DFT results

* XeF<sub>2</sub>/(2×2)-O/Ru(0001) with a quarter monolayer of hcp-site O, coverage 0.99 per nm², reacted: split into Xe (on Ru) and 2 × F (on Ru), 2 Xe-F bonds opened: vdW-DF2 shortest bond from adsorbate F to surface Ru 1.98 Å